According to HSE06 ΔSCF on r2SCAN+rVV10 geometries, a C atom (in a molecule with no bond to the surface; bonded to 2 H, N and C; one of 2 alike) of intact adsorbed SiMe3(NEt2) on hydroxylated α-Al$_2$O$_3$(0001) surface with 15.3 bridging OH groups per nm² (adsorbed at an areal density of 0.73/nm²) (remark: its lab check passed, but had no case like this) has a core-level C 1s binding energy (from the vacuum level of the adsorbate-free surface, calibrated to one measured line) of 290.06 eV.